Computed values

AlGaSe3 (Cc, No. 9) / DFT-r2SCAN / refractive index n_b (E ∥ b) 2.486 / n for E ∥ (θ = 72° from z, φ = 0° from x) 2.491 / refractive index n_c (E ∥ c) 2.543